formula, symmetry, case, functional, remark, result
Ca2AuGa, Amm2, -, HSE06, doubtful: it includes the strain energy of another functional's geometry, ΔHf -0.6 eV per atom
Y3CoAl3Sn2, P31m, "neutral Co-on-Y antisite, 27-atom cell", MGGAC, -, DOS within ~0.4 eV of EF 0.268 states/eV per atom; DOS spin polarization near EF 0.36 %; total spin moment per cell 2.061 Bohr magnetons; largest single-site spin moment (m_max) 1.825 Bohr magnetons
CuIr₂Al₄, P4/mmm, -, PBEsol, -, ΔHf -0.6 eV per atom
Cs2Li2ThSe4, C2/m, "neutral Li vacancy, 27-atom cell, from the pure elements", r²SCAN, -, energy of formation 3.5 eV
MgCu₆Al, P6̄m2, "V_Cu⁰ (site 2 of 2), 24-atom cell", PBEsol, -, DOS within ~0.4 eV of EF 0.281 states/eV per atom
ordered HfSb₀.₂₅As₀.₅P₀.₂₅, P6̄m2, -, HSE06, -, DOS within ~0.2 eV of EF 0.195 states/eV per atom
cadmium monoxide, P3m1, "Al_Cd (site 2 of 6), 1 in 24", PBEsol, -, energy of substitution -4.7 eV
AgHg₂AlSe₄, I4̄2m, "(100) face, 15.0 Å film", HSE06, -, calculated minimum direct band gap 1.630 eV
ordered LaAu₂Ga₁.₅Al₀.₅, C222, -, PBEsol, -, DOS within ~0.4 eV of EF 0.510 states/eV per atom
NaSrPb₃B₃N₆, R3̄m, -, PET-OMAD-S (machine-learned potential), -, atomic volume 15 Å³/atom
Na₃Ba₃PBi₂, P6̄2m, "(101̄0) face, 21.7 Å film", LDA, -, ionization potential 3.1 eV
α-diarsenic tritelluride, C2/m, "Zn_As (6-fold site), 1 in 12", HSE06, doubtful: it includes the strain energy of another functional's geometry, energy of substitution -0.1 eV
CaTlSbCl₆, P312, -, SevenNet-l3i5 (machine-learned potential), -, bulk elastic modulus 12 GPa
HfZr₅P₆, C2/m, -, AM05, -, DOS within ~0.4 eV of EF 0.506 states/eV per atom
CaIrPtSi2, Cmme, "Ru substituting for Ir, 1 in 6", LDA, -, DOS within ~0.4 eV of EF 0.384 states/eV per atom
ordered Al₄P₂.₅As₀.₅Bi, Pm, -, GW (G₀W₀@r2SCAN), -, calculated band gap Eg 0.7 eV